First-principles data

According to HSE06, the Ag1 Ca1 F3(11-20) surface (R3c, rhombohedral) (11.9 Å thick film) has a computed band gap of 4.15 eV. At the HSE06 level, the (10-10) surface of AlTiSiN (P63mc) (12.3 Å film) (remark: doubtful: a label or description may not fit the structure that was computed) shows a computed band gap of 0.00 eV. At the HSE06 level, Mn3CdGe2 (P6/mmm) shows a computed band gap of 0.00 eV. At the HSE06 level, the O6 Ta2 V1(11-20) surface (P-31m, trigonal) (10.3 Å thick film) shows a computed band gap of 1.49 eV. At the HSE06 level, the Al1 Ca1 Mg1 Zn2(100) surface (I-4m2, tetragonal) (8.4 Å thick film) shows a computed band gap of 0.00 eV. At the HSE06 level, Ba2 N2 Ni1 (I4/mmm, tetragonal) shows a computed band gap of 1.46 eV. At the HSE03 level, the Al1 As3 Ga2(100) surface (C2, monoclinic) (18.0 Å thick film) shows a computed band gap of 1.41 eV. At the HISS level, Fe1 Ta5 (P4/mmm, tetragonal) shows a computed band gap of 0.00 eV. At the HISS level, ordered In₀.₅Al₀.₅As₀.₁₂₅P₀.₆₂₅Sb₀.₂₅ (P1, triclinic) shows a computed band gap of 1.30 eV. According to HSE06, Al1 In1 N6 Sc4 (Cmmm, orthorhombic) has a computed band gap of 1.44 eV. According to PBEsol, the Au1 Na2 O2 Rb1(001) surface (Pnnm, orthorhombic) (10.1 Å thick film) has a computed band gap of 1.07 eV. At the SG4 level, the Ag1 Al2 Cu4 Ni1(11-20) surface (R3m, rhombohedral) (8.3 Å thick film) shows a computed band gap of 0.00 eV. According to HSE06, the (010) surface of Ta3V2Mo3 (Immm) (9.0 Å film) has a computed band gap of 0.00 eV. According to HSE06, RbK2Ag3C6 (C2/m) has a computed band gap of 3.41 eV. At the HSEsol+SOC level, the H6 Ir1 Li1 Rb2(11-20) surface (P-3m1, trigonal) (8.9 Å thick film) shows a computed band gap of 2.89 eV. According to HSE06, the Ni4 Zn1(101) surface (I4/m, tetragonal) (8.9 Å thick film) has a computed band gap of 0.00 eV. According to r²SCAN, ordered CdSe₀.₅S₀.₅ (P-4m2, tetragonal) has a computed band gap of 1.21 eV. According to HSE06, Ag2 Ga1 Sc4 Zn1 (R-3m, rhombohedral) has a computed band gap of 0.00 eV. At the HSE06 level, the (100) surface of Ta2VRu5 (Pbam) (5.3 Å film) shows a computed band gap of 0.00 eV. According to HSE06, HgZn4SeTe4 (Cm) has a computed band gap of 1.30 eV. At the TASK level, the ordered Mg₀.₅Cd₀.₅S(010) surface (Pmc2₁, orthorhombic) (14.1 Å thick film) shows a computed band gap of 3.82 eV. At the rVV10 level, Ag2AsSe3 (Imm2) shows a computed band gap of 0.00 eV. According to DD-RSH-CAM, Mg2Al3GaS4Se4 (P1) has a computed band gap of 4.50 eV. At the HSE12s level, the Ag1 Cl3 Sn1(0001) surface (R-3, rhombohedral) (12.0 Å thick film) shows a computed band gap of 4.05 eV. At the PBEsol+DMFT level, a (001)-oriented slab of Ga1 Ni1 O3 (approximately 9 Å in thickness, {0001}-oriented in the parent hexagonal frame, scandium in place of the outermost gallium) shows a computed band gap of 1.06 eV. At the optB86b-vdW level, MgYPdAu (F-43m) shows a computed band gap of 0.00 eV. At the HSE06 level, the Ag2 Bi1 Sb1 Se4(110) surface (Imma, orthorhombic) (14.3 Å thick film) shows a computed band gap of 0.77 eV. At the HSE06 level, the Ca2 Si2 Sr1 Zn2(11-20) surface (R-3m, rhombohedral) (8.3 Å thick film) shows a computed band gap of 0.00 eV. At the HSE06 level, the ordered Sr₀.₅Ca₀.₅ZnSi(11-20) surface (P-3m1, trigonal) (8.4 Å thick film) shows a computed band gap of 0.82 eV. At the PBEsol level, In5 Lu3 (Cmmm, orthorhombic) shows a computed band gap of 0.00 eV. At the HSE06 level, a (110)-oriented slab of Co1 Ga1 Ge1 (approximately 10 Å thick, indexed in the unit cell of the ordered structure) shows a computed band gap of 0.00 eV. At the EV93 level, the As2 La2 Rh1(11-20) surface (P6₃/mmc, hexagonal) (4.2 Å thick film) shows a computed band gap of 0.00 eV.